[PBEsol+D3(BJ)] HgK2Se4Sn in I-42m, under biaxial strain of -1.5% in the (001) plane: strain energy per atom = 2.536 meV per atom, average in-plane stress (tensile positive) = -0.976 GPa